LAK on r2SCAN geometries gives a Ga atom (bonded to 4 O; 3.91 Å from the defect) at an O vacancy (charge +2; the missing O was bonded to 2 In and 1 Ga; nearest metals In at 2.1 Å, In at 2.5 Å, Ga at 2.6 Å, Ga at 3.2 Å and Zn at 3.6 Å) in low-density amorphous InGaZnO₄ (5.53 g/cm³) (remark: such values missed their lab check; a learned potential made the glass; includes a lasting rearrangement of the glass) a gallium-71 quadrupolar coupling C_Q of -24.5 MHz.